## InGaZnO4 in a low-density amorphous state at 5.24 g/cm³, O atom (bonded to 1 In and 2 Ga; 3.34 Å from the defect) at an O vacancy (charge 0; the missing O was bonded to 2 Ga and 1 Zn; nearest metals Zn at 1.5 Å, Ga at 1.5 Å, Ga at 2.6 Å, In at 3.3 Å and In at 3.8 Å)
r2SCAN meta-GGA results
remark: such values missed their lab check; a learned potential made the glass; includes a lasting rearrangement of the glass
nuclear quadrupole coupling constant C_Q of ¹⁷O: 3.84 MHz
quadrupolar asymmetry parameter ηQ: 0.79